DFT-r2SCAN gives Hf3Si4C7 [R3m, rhombohedral] (remark: doubtful) a hole conductivity effective mass (directional harmonic mean) of 2.430 mₑ. r2SCAN+D3(BJ) gives ordered SnTe0.25S1.75 [P3m1, trigonal] ((0001) biaxial strain, ε = +1.5%) (remark: doubtful) a hole conductivity effective mass (directional harmonic mean) of 0.550 mₑ. LAK predicts that AlGa4As3Sb2 [Imm2, orthorhombic] (under 0.5 GPa) has a hole conductivity effective mass (directional harmonic mean) of 0.152 mₑ. vdW-DF predicts that La3YO6 [R-3, rhombohedral] (remark: doubtful) has a hole conductivity effective mass (directional harmonic mean) of 2.012 mₑ. DFT-PBEsol predicts that In3Al2Ga2P2As5 [Cm] has a hole conductivity effective mass (directional harmonic mean) of 0.121 mₑ. r2SCAN+D3(BJ) gives Be2Cd3STe4 [Cm, monoclinic] (strained +4.5% in shear between [010] and [100]) a hole conductivity effective mass (directional harmonic mean) of 0.322 mₑ, a total energy per atom referenced to zero strain of 2.803 meV/atom and a tangential stress of 0.736 GPa. mBJ gives AuLaO2 [Pnnm, orthorhombic] ((010) biaxial strain, ε = +1.5%) (remark: doubtful) a hole conductivity effective mass (directional harmonic mean) of 1.321 mₑ. DFT-HSE06 gives LiRbTeBr4Cl2 [C2, monoclinic] (constrained to the CsLiTeBr4Cl2 lattice) (remark: doubtful) a hole conductivity effective mass (directional harmonic mean) of 5.212 mₑ. DFT-PBEsol gives Ga2LaAg3O6 [C2/m, monoclinic] (remark: doubtful) a hole conductivity effective mass (directional harmonic mean) of 1.567 mₑ. r2SCAN+D3(BJ) predicts that C6H6In2F2Se4 [P-1, triclinic] (under 1 GPa) (remark: doubtful) has a hole conductivity effective mass (directional harmonic mean) of 2.449 mₑ. vdW-DF predicts that InGaB2N4 [P3m1] has a hole conductivity effective mass (directional harmonic mean) of 0.539 mₑ. r2SCAN+D3(BJ) gives CH3Cl3Sn [Pnma, orthorhombic] (strained +2.4% in shear between [001] and [010]) (remark: doubtful) a hole conductivity effective mass (directional harmonic mean) of 1.427 mₑ. TASK predicts that ordered Mg0.25Hg0.75S [P-43m, cubic] has a hole conductivity effective mass (directional harmonic mean) of 0.414 mₑ. DFT-PBEsol gives InGaS3 [P61] a hole conductivity effective mass (directional harmonic mean) of 4.304 mₑ. rMS-RPBEl gives Al2TeS4 [C2/m, monoclinic] (strained +1.5% in shear between [010] and [100]) a hole conductivity effective mass (directional harmonic mean) of 1.039 mₑ. DFT-PBEsol predicts that Zr2LaKO6 [C2/m, monoclinic] has a hole conductivity effective mass (directional harmonic mean) of 2.054 mₑ.